Computed values

PBEsol+D3(BJ) gives 2H-SnS2 [P-3m1] (+2% biaxial strain in the (0001) plane) a softest optical mode frequency at q = 0 (negative if unstable) of 202.2 cm-1.
LDA gives 1T-TiSe2 [P-3m1] (-2% biaxial strain in the (0001) plane) a softest optical mode frequency at q = 0 (negative if unstable) of 142.1 cm-1.
EAM (force field) predicts that TiCu [P-6m2] (-0.8% biaxial strain in the (0001) plane) (remark: doubtful: it relaxed to a cell whose proportions differ from the given one's by over 8%) has a softest optical mode frequency at q = 0 (negative if unstable) of 113.5 cm-1.
Stillinger-Weber (force field) gives a free-standing 2D crystal of ordered MoTe₁.₅S₀.₅ (+2.4% in-plane biaxial strain) a softest optical mode frequency at q = 0 (negative if unstable) of 91.85 cm-1.
MACE-MPA-0 (machine-learned potential) gives Al₃InZn₂O₈ [No. 8] a softest optical mode frequency at q = 0 (negative if unstable) of 69.36 cm-1.
GGA-PBE predicts that anatase-type SnO2 [I41/amd] has a softest optical mode frequency at q = 0 (negative if unstable) of 141.6 cm-1, a mean high-frequency relative permittivity of 4.302 and a static refractive index n(0) averaged over directions of 2.074. Measurements on SnO2 (P42/mnm) find a refractive index of 1.997 (at 589 nm). Measurements on SnO2 (rutile, P42/mnm) find an electronic permittivity of 4 (directional average).
GGA-PBE predicts that α-BiLi (1 GPa) has a softest optical mode frequency at q = 0 (negative if unstable) of 192.8 cm-1.
GGA-PBE gives fct PtFe (biaxial ε_∥ = +1.6%, (001) plane) a softest optical mode frequency at q = 0 (negative if unstable) of 155.5 cm-1.
SevenNet-0 (machine-learned potential) predicts that TiMoCN [Cm] has a softest optical mode frequency at q = 0 (negative if unstable) of 56.79 cm-1.
PET-OMat-S (machine-learned potential) predicts that NbV₂TiO₈ [No. 35] has a softest optical mode frequency at q = 0 (negative if unstable) of -85.33 cm-1.
PET-MAD-S 1.6 (machine-learned potential) predicts that SnGa₂CuN₄ [No. 187] has a softest optical mode frequency at q = 0 (negative if unstable) of 42.05 cm-1.
LDA predicts that Al₃ScC₃ [No. 194] (biaxial ε_∥ = +2.25%, (0001) plane) has a softest optical mode frequency at q = 0 (negative if unstable) of -59.53 cm-1.
GGA-PBE predicts that LuSi2 [P6/mmm] (+1% biaxial strain in the (0001) plane) has a softest optical mode frequency at q = 0 (negative if unstable) of 147.0 cm-1.
PET-OMat-S (machine-learned potential) gives Ir₃TaO₈ [No. 65] a softest optical mode frequency at q = 0 (negative if unstable) of 118.7 cm-1.
SevenNet-0 (machine-learned potential) gives CdMg₃Ge₄O₈ [No. 6] a softest optical mode frequency at q = 0 (negative if unstable) of 17.42 cm-1.
SevenNet-0 (machine-learned potential) predicts that VTaN₂ [No. 156] has a softest optical mode frequency at q = 0 (negative if unstable) of 33.98 cm-1.
PET-OMAD-S (machine-learned potential) predicts that Mg₂GeSiN₄ [No. 4] has a softest optical mode frequency at q = 0 (negative if unstable) of 179.1 cm-1.
GGA-PBEsol predicts that MgGeN₂ [No. 166] has a softest optical mode frequency at q = 0 (negative if unstable) of 213.7 cm-1, a mean high-frequency relative permittivity of 6.330, a static refractive index n(0) averaged over directions of 2.516 and a linear birefringence (e-ray index minus o-ray index) of -0.204.
r²SCAN gives In4Sb3N [P-43m] a softest optical mode frequency at q = 0 (negative if unstable) of 46.93 cm-1.
MS2 predicts that AuLi₃ [No. 225] has a softest optical mode frequency at q = 0 (negative if unstable) of 180.6 cm-1.
GGA-PBE predicts that hexagonal GaN (10 GPa) has a softest optical mode frequency at q = 0 (negative if unstable) of 134.2 cm-1.
GFN1-xTB (tight binding) gives NbW₃S₈ [No. 187] a softest optical mode frequency at q = 0 (negative if unstable) of 12.90 cm-1.
r²SCAN gives Th₂SbN₂ [No. 139] (under biaxial strain of -3% in the (001) plane, other dimensions fixed) a softest optical mode frequency at q = 0 (negative if unstable) of 78.41 cm-1.
LDA gives Na2PtO2 [Immm] a softest optical mode frequency at q = 0 (negative if unstable) of 139.3 cm-1.
GGA-PBEsol gives SnMgNa₂ [No. 194] (uniaxial strain ε = -1% along [0001]) a softest optical mode frequency at q = 0 (negative if unstable) of 47.99 cm-1.
GGA-PBEsol gives anhydrite (CaSO₄) (under biaxial strain of +1% in the (100) plane, other dimensions fixed) a softest optical mode frequency at q = 0 (negative if unstable) of 64.48 cm-1, a mean high-frequency relative permittivity of 2.720 and a static refractive index n(0) averaged over directions of 1.649. In the lab, unstrained CaSO4 (anhydrite, Cmcm) shows an electronic permittivity of 2.5 (polycrystal, optical frequencies) and a refractive index of 1.575 (at 589 nm, single listed index).
PET-OMat-S (machine-learned potential) gives WZ GaAs a softest optical mode frequency at q = 0 (negative if unstable) of 52.38 cm-1.
EAM (force field) predicts that ZrCu [No. 221] (under biaxial strain of +3% in the (111) plane, other dimensions fixed) has a softest optical mode frequency at q = 0 (negative if unstable) of 186.0 cm-1.
r²SCAN gives ScBi2AlO6 [P-6m2] a softest optical mode frequency at q = 0 (negative if unstable) of 42.81 cm-1.
PBE+D3(BJ) gives AgH2N [P42/ncm] a softest optical mode frequency at q = 0 (negative if unstable) of -187.4 cm-1.
GGA-PBE predicts that Si₅C₃ [No. 215] has a softest optical mode frequency at q = 0 (negative if unstable) of 245.4 cm-1.
MACE-MPA-0 (machine-learned potential) predicts that Heusler FeCo₂Si has a softest optical mode frequency at q = 0 (negative if unstable) of 210.0 cm-1.